Computed values

r2SCAN-D4/SMD//B3LYP-D4 run on Si(C2H5)(CH3)2-OSiH3 (cluster model of a silylated oxide or low-k film) undergoing Si-O bond cleavage by HF in water, 3 additional explicit water molecules, 1 M etchant, direct pathway without adduct formation (remark: this method missed its lab check; the change with temperature is unreliable) finished: log10 of the Eyring rate constant per bond (s⁻¹) at 80 °C and 1 M etchant = -3.4
rev-vdW-DF2 run on CH adsorbed on Si-terminated Mo3Si(110) precovered with 11.1 C per nm², 1.35 nm² surface supercell (remark: the surface itself rearranges; the layer rearranges into a lower form than its reference; an adsorbed state may be short-lived; may include a further rebuilding of the surface) finished: q_ads (Bader) = -1.33 e, adsorption-induced work function change = -0.08 eV, highest harmonic vibrational frequency of the adsorbate = 3058 cm⁻¹
HISS run on α-quartz silica [P3_221, #154], Mg–Li complex (Mg_Si–Li_i), total magnetic moment 1 μB for q = +2 and 2 μB for q = +1, metastable configuration at q = +1 (remark: it has rearranged away from the named sites; the same atoms are lower as another defect; a lower electronic state was found; such values missed their lab check) finished: E_rel (q = +2, from the q = +1 geometry) = 1.99 eV, E_rel (q = +1, from the q = +2 geometry) = 5.46 eV
DD-r2SCAN run on cubic yttrium oxide, substitutional Al impurity at the Y site, Y site type: 6 × O at mean 2.28 Å, spin polarization 0 μB at q = 0 and 1 μB at q = -1 finished: offset ΔQ of the potential energy curve minima for charge states 0 and -1 = 2.75 amu^½ Å, maximum atomic displacement between charge states 0 and -1 = 0.14 Å
LAK ΔSCF on r2SCAN geometries run on amorphous In-Ga oxide (In:Ga = 1:1), Ga atom (with a share of the trapped electrons; neighbours O at 1.90, 1.90 and 2.00 Å; nearest metal Ga at 2.55 Å; 1.46 Å from the defect) at an O vacancy (charge 0; the missing O was bonded to 1 In and 2 Ga; nearest metals Ga at 1.5 Å, Ga at 1.7 Å, In at 2.3 Å, In at 3.5 Å and In at 3.6 Å) (remark: not checked against measurements; a learned potential made the glass) finished: ΔEB(Ga 2p) with respect to the pristine-film Ga average = -0.66 eV
RPBE ΔSCF on r2SCAN+rVV10 geometries run on bare Ir(111), Ru atom (in C7H9Ru; bonded to 5 C, and to 4 Ir of the surface) of the adsorbed product of the step Ru(EtCp)2 → Ru(EtCp)* + EtCp*, coverage 0.98 per nm² (remark: not checked against measurements; the product may have lower forms; less sure for a transition metal in a compound) finished: core-level Ru 3d5/2 binding-energy shift (relative to Ru bonded to 10 C in gaseous Ru(EtCp)2, after adding the adsorbate-free surface's work function) = -0.35 eV
GGA-PBEsol run on Mn-doped rocksalt ZnO with 8.33% of the cation sites substituted, zero stress, one Zn44Mn4O48 special quasirandom structure (SQS) (remark: not checked against measurements) finished: a = 4.276 Å
transition-state theory on HSE06-D3(BJ)//r2SCAN+rVV10 run on amorphous Ta2O5 with 4.7×10¹⁴ OH/cm², reaction O-Ta(NtBu)(NEt2)2* + H2O → O-Ta(NtBu)(NEt2)(OH)* + HNEt2 (co-reactant's ligand exchange; following O-H* + Ta(NtBu)(NEt2)3 → O-Ta(NtBu)(NEt2)2* + HNEt2; the grafted Ta is bonded to one O of the surface), surface cell area 1.27 nm² (remark: r2SCAN+rVV10 missed its lab check on barriers; one patch of a glass that a learned potential made; the starting surface has a lower form) finished: log10 of the reaction rate per free site in s⁻¹ from the gas at 1 Torr and 300 °C = 4.8, log10 of the reaction rate per free site in s⁻¹ from the gas at 1 Torr and 400 °C = 4.4, log10 of the surface reaction rate constant in s⁻¹, starting from the adsorbed state, at 100 °C = 9.2, log10 of the surface reaction rate constant in s⁻¹, starting from the adsorbed state, at 200 °C = 10.0, log10 of the surface reaction rate constant in s⁻¹, starting from the adsorbed state, at 300 °C = 10.5, log10 of the surface reaction rate constant in s⁻¹, starting from the adsorbed state, at 400 °C = 10.9
HSE06 hybrid DFT run on In3AlAs4 [P-43m, #215], substitutional I impurity at the As site, ordered compound, μi set to the pure elements (remark: not checked against measurements) finished: defect formation energy with EF halfway between the VBM and CBM = 0.63 eV, q minimizing the formation energy E_f(q) at EF = Eg/2 above the VBM = 2 e, formation energy in the +2 charge state with the Fermi level at the valence band maximum = -0.41 eV
HSE06 ΔSCF on r2SCAN geometries run on 4H-SiC [P63mc], Al on Si's site next to Cl on C's site, 4H polytype, charge -2, on the C site with 4 Si at 1.88 to 1.90 Å and the Si site with 4 C at 1.88 to 1.89 Å, atom: Cl with 3 Si at 2.15 to 2.61 Å and 1 Al at 2.23 Å, part of the defect (remark: such values missed their lab check, which had only other elements) finished: ΔEB(Cl 2p) relative to Cl_C (q = +3) = -3.05 eV
LAK ΔSCF on r2SCAN geometries run on TiN(001)/a-HfO2/TiN(001) stack, Hf atom (bonded to 2 N at 2.01 to 2.15 Å and 4 O at 2.08 to 2.25 Å; bonded to the added N; 2.2 Å into the amorphous HfO2 from the electrode's outer plane) at N on O's site (2.4 Å into the amorphous HfO2 from the electrode's outer plane) in a stack (remark: atoms' shifts narrowly missed their lab check; one small model of the interface; the stack has a lower, rebuilt form; includes a wider rearrangement of the stack; a final state screened by an electron from the metal, up to 1 eV under the poorly screened one; the oxide's binding energies are probably too high) finished: ΔBE (Hf 4f, Fermi-referenced solid minus vacuum-referenced HfF4 gas) = -9.42 eV
r2SCAN meta-GGA run on zircon (ZrSiO4), P–vacancy complex (P_Si–V_O), charge-state-specific ground-state geometry (remark: not checked against measurements) finished: minimum eigenvalue of the elastic dipole tensor P(q = +1), electron chemical potential at the VBM (positive for a defect that expands the host) = -9.8 eV, intermediate principal component of the defect elastic dipole in charge state +1, Fermi energy at the valence-band maximum, positive for a defect that expands the host = -5.1 eV, maximum eigenvalue of the elastic dipole tensor Pij for q = +1 and EF = E_VBM (positive = expansive) = -3.1 eV
r2SCAN+rVV10//rev-vdW-DF2 run on the reaction SiCl4* → SiCl3* + Cl* on Si-terminated NbSi2(10-12) precovered with 9.1 Cl per nm², 1.53 nm² cell (remark: the same calculation in rev-vdW-DF2 missed its lab check on clean surfaces' barriers; the surface itself rearranges; the layer rearranges into a lower form than its reference; the layer has a lower arrangement that the search missed; the barrier may be too high, as the path starts above the reactants' lowest state; counts from the reactant's rearranged layer; the top may be too high, as its layer is in a higher form than the reactant's; the search may have missed a lower arrangement of the layer; may include a further rebuilding of the surface; the barrier may be too low, as DFT didn't follow the whole path) finished: transition-state energy relative to the adsorbed reactant = 2.35 eV
r2SCAN+rVV10 on r2SCAN geometries run on excess Ag atom in non-crystalline AlN, +1 charge state, average over supercells (remark: not checked against measurements; a learned potential made the glass; a lower path may be missing) finished: Em (10 Å, from lowest-energy site) = 2.87 eV
HSE06 on r2SCAN geometries run on amorphous In-Zn oxide (In:Zn = 1:2), Zn atom (bonded to 4 O; 2.93 Å from the defect) at interstitial H (charge +1; as a hydroxyl; nearest metals Zn at 2.4 Å, Zn at 2.4 Å, Zn at 2.5 Å, Zn at 2.6 Å and In at 2.8 Å) (remark: such values missed their lab check; a learned potential made the glass) finished: ⁶⁷Zn NMR quadrupolar coupling parameter C_Q = -25.0 MHz
r2SCAN+rVV10 run on atomic N adsorbed on fluorinated rutile GeO2(110) with 5.6 terminal and 5.6 bridging F per nm², adsorbate loading of 0.93 per nm² (remark: at best metastable, as a reacted form is lower in r2SCAN+rVV10) finished: adsorbate net charge from Bader analysis = 0.01 e, adsorption-induced vacuum level shift = -0.02 eV, adsorbate magnetic moment, Hirshfeld spin analysis, magnitude = 2.94 μ_B
r2SCAN+rVV10 run on β-Si3N4(0001) slab with 6.0 NH2 and 6.0 NH surface sites per nm², reaction Ta-N-H* + Si2Cl6 → Ta-N-Si(SiCl3)Cl2* + HCl (next cycle's ligand exchange; following N-H* + TaCl5 → N-TaCl4* + HCl and then N-TaCl4* + NH3 → N-TaCl3(NH2)* + HCl and then N-TaCl3(NH2)* + NH3 → N-TaCl2(NH2)2* + HCl and then N-TaCl2(NH2)2* + NH3 → N-TaCl(NH2)3* + HCl and then N-TaCl(NH2)3* + NH3 → N-Ta(NH2)4* + HCl; the grafted Ta is bonded to one NH of the surface; SiCl3 = trichlorosilyl), 1.50 nm² surface cell (remark: this method missed its lab check on barriers; a higher saddle may lie on the way) finished: energy barrier relative to the adsorbed reactants = 1.12 eV, transition-state energy relative to the separated reactants = -0.46 eV
HSE06 + transition-state theory with r2SCAN prefactors run on amorphous indium hafnium oxide (In:Hf = 5:1 in atomic ratio) with interstitial hydrogen, 155-atom supercell, sample 4 (remark: a learned potential made the glass; the activation energy is too high, to judge by measurements on In-Ga-Zn oxides) finished: activation energy of the defect diffusion coefficient, charge +1, 100–400 °C = 1.28 eV, lg(D0 / cm² s⁻¹), charge state +1, Arrhenius fit over 100–400 °C = -1.1
optB88-vdW//rev-vdW-DF2 run on surface reaction (CH3)3CNH2(ads) + O(ads) → (CH3)3CNH(ads) + OH(ads) on Mo(110) bearing 10.7 preadsorbed O per nm², 1.12 nm² surface supercell (remark: the same calculation in rev-vdW-DF2 missed its lab check on clean surfaces' barriers; the layer has a lower arrangement that the search missed; the layer rearranges into a higher form than its reference, and a lower one may exist) finished: ETS − EIS, with the reactants adsorbed separately as the initial state = 1.21 eV, transition-state energy relative to that on the clean surface, both referenced to the gas phase = 0.66 eV
HSE06 hybrid DFT run on tellurobismuthite (bismuth telluride), substitutional Ti impurity at the Bi site finished: r_min(Ti–Te), charge state q = +1 = 2.77 Å, displacement of Ti from the lattice site in charge state +1 = 0.26 Å, r_min(Ti–Te), charge state q = 0 = 2.86 Å, displacement of Ti from the lattice site in charge state 0 = 0.25 Å
rev-vdW-DF2 run on HfBr adsorbed on Hf/N-terminated HfN(100) (remark: this method missed its lab check) finished: formation energy with Hf(s), HBr(g) and H2(g) as reference states = -0.84 eV
HSE06 + one-dimensional multiphonon theory run on bixbyite indium oxide, substitutional Pd impurity at the In site, In site type: 6 × O at mean 2.18 Å, spin polarization 0 μB at q = +1 and 1 μB at q = 0 (remark: the host also self-traps holes; such values missed their lab check badly, and real capture can be far faster) finished: σp (direct multiphonon, 300 K, q = 0) = 7.3e-19 cm², σp (direct multiphonon, 150 K, q = 0) = 1.7e-19 cm², σp (direct multiphonon, 450 K, q = 0) = 2.8e-18 cm², direct multiphonon rate coefficient for hole capture at room temperature into the defect with initial charge q = 0 = 3.8e-12 cm³/s, Ea of the hole-capture cross-section σp(T) around 300 K (initial charge state q = 0) = 0.08 eV
r2SCAN+rVV10 run on single Cl atom on free-standing 1H-WS2 (monolayer), two S vacancies, one per face, at the shortest possible distance (remark: r2SCAN+rVV10 missed the one such barrier measured; bonds of the sheet break open) finished: transition-state energy for permeation relative to the free atom = 0.70 eV, permeation transition-state energy relative to ½ Cl2 = 1.99 eV, transmission transition-state energy referenced to the adsorbed atom on the undefected layer = 1.49 eV
ωB97X-D3(BJ) run on the reactant complex of the gas-phase protolysis Ir(OH)3F3 + H2O → Ir(OH)4F2 + HF, quartet finished: H–F distance (bond formed in the reaction) = 1.96 Å, H-F Mayer bond order (bond formed by the reaction) = 0.03
optB86b-vdW on r2SCAN geometries run on titanium disilicide [Cmcm, #63], substitutional Ru impurity at the Si site, most stable of the symmetry-inequivalent sites, chemical-potential limits from the pure elements or the onset of spontaneous vacancies, other compounds neglected (remark: not checked against measurements) finished: Ru impurity formation energy in the Ti-rich limit, referenced to bulk Ru = -0.75 eV, Ru impurity formation energy in the Si-rich limit, referenced to bulk Ru = 0.10 eV
RPBE//r2SCAN+rVV10 run on NiO (100) surface, no adsorbates, reaction Ni* + 2 Htfac(g) → Ni vacancy holding 2 H + Ni(tfac)2(g) (tfac = trifluoroacetylacetonate) at a top Ni atom (originally bonded to 5 O), surface unit cell of 1.38 nm² (remark: r2SCAN+rVV10 missed its lab check on which materials etch; another spin state is close in energy) finished: overall reaction energy, normalised to the number of atoms removed = -0.42 eV
PBE0-D3(BJ)//ωB97X-D3(BJ) run on the gas-phase protolysis Ni(CH2CHCH2)Cp + CH3CH2OH → Ni(CH3CH2O)Cp + CH3CHCH2 (remark: the same calculation in ωB97M-V missed its lab check on activation energies) finished: enthalpy barrier at 298 K with respect to the free reactants on the triplet potential energy surface = 44.2 kJ mol⁻¹
HISS run on IGZO [P2/m, #10], vacancy–H complex (V_In–H_i), cations ordered, In site, first shell of 6 O with mean distance 2.19 Å, m_tot = 1 μB at q = -1 and 0 μB at q = -2 (remark: this method missed its lab check) finished: double acceptor level (1−/2−) above Ev = 1.85 eV, double acceptor level (1−/2−) below Ec = 2.19 eV
r2SCAN+rVV10 run on Si0.5Ge0.5(100) surface with OH on the dimer Si and H on the dimer Ge, in a zigzag pattern along each row, band of the O-H stretch of weakly hydrogen-bonded OH bonded to Si (2 modes per cell) at the reacting site after the step O-H* + HfCl4 → O-HfCl3* + HCl, 1.2 nm² supercell (remark: one random arrangement of the alloy; the product may have lower forms) finished: mean harmonic wavenumber weighted by IR intensity = 3762 cm⁻¹, harmonic band position after H → D exchange = 2740 cm⁻¹
harmonic transition-state theory on r2SCAN+rVV10//rev-vdW-DF2 run on loss of one F atom from adsorbed RhF6 to the Rh(111) surface, leaving RhF5* and F*, at a boron precoverage of 23.8 atoms per nm², 1.01 nm² surface supercell (remark: the same calculation in rev-vdW-DF2 missed its lab check on clean surfaces' barriers; the surface itself rearranges; the layer rearranges into a lower form than its reference; an adsorbed state may be short-lived; the layer has a lower arrangement that the search missed; counts from the reactant's rearranged layer; the slab's lower magnetic state isn't used; may be too fast, as any rise to the separated fragments isn't counted) finished: log10 kf(200 °C) in s⁻¹ = 11.0, log10 kf(300 °C) in s⁻¹ = 11.3, log10 kf(400 °C) in s⁻¹ = 11.5
DD-PBE0 on r2SCAN geometries run on excess Co atom in non-crystalline ZnSnO3, in charge state +3, EF = (E_VBM + E_CBM)/2, averaged over the most favourable site per cell (remark: not checked against measurements; a learned potential made the glass) finished: insertion energy relative to an isolated Co atom = -6.13 eV
ωB97M-V/SMD//B3LYP-D4 run on intermediate on the aqueous HO2⁻ oxidation pathway for the Si-Si bond of the SiH(SiH3)2-SiH3 silicon cluster, 4 further explicit waters, etchant at 1 mol/L, multistep oxidation; at this point: with the bond whole finished: Wiberg index of the scissile Si–Si bond to the leaving group = 0.94, IAO charge on the central Si atom = -0.02 e, IAO charge on the leaving Si = 0.55 e